## IrRuSi2 (iridium ruthenium silicide) [Pmn21]
DFT (PBE) results
volume per atom: 13.8 Å^3/atom

## AlB3N4 [Pmm2]
GFN1-xTB (tight binding) results
remark: doubtful: it relaxed to a cell whose proportions differ from the given one's by over 8%
volume per atom: 11.6 Å^3/atom

## La3FeAl2O9 (lanthanum iron aluminum oxide) [P4/mmm], ε_[001] = -1.5%, uniaxial
DFT (PBE) results
volume per atom: 11.1 Å^3/atom

## WMo [Cmmm]
r2SCAN meta-GGA results
volume per atom: 15.8 Å^3/atom